GdCl3 (P63/m), (0001) surface, 4.0 Å film | r2SCAN meta-GGA | net spin moment 1.75 μ_B/atom